Simulation summary

With hybrid DFT (HSE06), we obtain for Co on Zr's site in monoclinic ZrO2 (P21/c) (net spin 5 μB at charge +2 and 4 μB at charge +1) (remark: the same atoms are lower as another defect; the spin is unsure; the host also self-traps holes; such energies were too low in their lab check) a vertical photoionisation energy for hole release from charge state +2 of 1.61 eV.
Calculations on a S-on-N substitution (SN) in β-silicon nitride (P6$_3$/m) (on N bonded to 3 Si at 1.73 Å on average, magnetization 0 μB per cell at charge +1 and 1 μB per cell at charge 0) with HISS (remark: one charge is never the lowest (negative U); such values missed their lab check) yield a vertical photoionization energy for electron emission from charge state 0 of 4.71 eV and a vertical emission energy for radiative hole capture at charge state 0 of 1.92 eV.
Calculations on Fe in an interstitial position ($\mathrm{Fe_{i}}$) in α-quartz silica (P3$_2$21) (overall spin moment 3 μB when the defect charge is -1, 2 μB when it is -2, metastable arrangement when it is -2) with DFT (r2SCAN) (remark: such energies were too low in their lab check) yield a vertical photoionization energy for electron emission from charge state -2 of 1.77 eV and a vertical emission energy for radiative hole capture at charge state -2 of 4.84 eV.
Calculations on interstitial Ir in monoclinic HfO2 (P21/c) (net spin 0 μB at charge +3 and 1 μB at charge +2) with DFT (r2SCAN) (remark: a lower electronic state was found; the host also self-traps holes; such energies were too low in their lab check) yield a vertical photoionisation energy for hole release from charge state +3 of 3.50 eV.
With DFT (r2SCAN), we obtain for an O vacancy defect (VO) in α-alumina (spin magnetic moments of 0 and 1 μB in charge states 0 and -1, respectively) (remark: one charge is never the lowest (negative U); such energies were too low in their lab check) a vertical photoionization energy for electron emission from charge state -1 of 1.91 eV and a vertical emission energy for radiative hole capture at charge state -1 of 5.24 eV.
Calculations on Au in an interstitial position ($\mathrm{Au_{i}}$) in diamond cubic silicon (Fd$\bar{3}$m) (overall spin moment 1 μB when the defect charge is 0, 0 μB when it is -1, metastable arrangement when it is 0) with HISS (remark: one charge is never the lowest (negative U); such values missed their lab check) yield a vertical photoionization energy for electron emission from charge state -1 of 0.99 eV and a vertical emission energy for radiative hole capture at charge state -1 of 0.44 eV.
Calculations on a Cl-on-C substitution (ClC) in 4H-silicon carbide (P6$_3$mc) (at the h site of C, total magnetic moment 1 μ_B for q = 0 and 0 μ_B for q = -1) with DFT (r2SCAN) (remark: such energies were too low in their lab check) yield a vertical photoionization energy for electron emission from charge state -1 of 0.70 eV and a vertical emission energy for radiative hole capture at charge state -1 of 1.90 eV.
With HISS, we obtain for a W-on-Hf substitution (WHf) in HZO (Pc) (spin magnetic moments of 1 and 0 μB in charge states -3 and -4, respectively) (remark: such values missed their lab check) a vertical photoionization energy for electron emission from charge state -4 of 1.59 eV.
With HISS, we obtain for Au in an interstitial position ($\mathrm{Au_{i}}$) in wurtzite gallium nitride (overall spin moment 0 μB when the defect charge is +1, 1 μB when it is 0, metastable arrangement when it is +1) (remark: such values missed their lab check) a vertical photoionization energy for electron emission from charge state 0 of 1.64 eV and a vertical emission energy for radiative hole capture at charge state 0 of 2.42 eV.
Calculations on antisite Ga on the As sublattice (GaAs) in CuAu-type InGaAs$_2$ (spin magnetic moments of 0 and 1 μB in charge states 0 and -1, respectively) with HISS (remark: such values missed their lab check) yield a vertical photoionization energy for electron emission from charge state -1 of 0.50 eV and a vertical emission energy for radiative hole capture at charge state -1 of 0.44 eV.